crystal  space group  theory  result
SrRhAsO6  P312  r²SCAN  mean local plus induced spin moment per Rh atom 2 Bohr magnetons
Ag3CrI2F6  C2/m  r2SCAN+U  abs(m_spin) on Cr (SOC) 2.16 Bohr magnetons